Simulation summary

Formula & Space group & System & Theory & Remark & Result \\
\hline
Pt (platinum) & Fm-3m, cubic & isolated [110] nanowire with a diameter of 1.95 nm, made, 55-atom repeat unit, axial transport at 300 K & RPBE on rescaled PBEsol geometries & not checked against measurements; the k-mesh may miscount a channel & ballistic conductance 51.4 G₀; ballistic conductance per cross-sectional area 1.28 ×10¹⁵ S/m²; ratio to the bulk's ballistic conductance per area 0.639; ratio to the bulk's conductivity (at the same constant relaxation time) 0.422 \\
ZrN & Fm-3m & free-standing 0.44 nm diameter [111] nanowire, 10 atoms per repeat, as Zr5N5, 300 K, current along the wire & PBEsol on rescaled r2SCAN geometries & not checked against measurements & ballistic conductance (Fermi level shifted by -0.2 eV) 0.251 G₀; ballistic conductance (Fermi level shifted by -0.1 eV) 0.154 G₀; ballistic conductance (Fermi level shifted by +0.1 eV) 0.117 G₀; ballistic conductance (Fermi level shifted by +0.2 eV) 0.397 G₀ \\
NiSi (nickel monosilicide) & Pnma, orthorhombic & isolated [001] nanowire with a diameter of 0.57 nm, made, longitudinal transport at 300 K, one 12-atom Ni$_6$Si$_6$ unit per period & PBEsol on rescaled r2SCAN geometries & not checked against measurements; partly reconstructed from the ideal cut; functionals differ widely on its moments; its moments gain little, and may vanish with more k-points & ballistic conductance 1.80 G₀; ballistic conductance per cross-sectional area 0.546 ×10¹⁵ S/m²; ratio to the bulk's ballistic conductance per area 1.07; ratio to the bulk's conductivity (at the same constant relaxation time) 0.327 \\
RhAl (rhodium aluminide) & Pm-3m, cubic & isolated [111] nanowire with a diameter of 1.33 nm, made, longitudinal transport at 300 K, one 54-atom Al$_{27}$Rh$_{27}$ unit per period & RPBE on rescaled r2SCAN geometries & not checked against measurements & ballistic conductance 5.86 G₀; ballistic conductance per cross-sectional area 0.319 ×10¹⁵ S/m²; ratio to the bulk's ballistic conductance per area 0.749; ratio to the bulk's conductivity (at the same constant relaxation time) 0.245 \\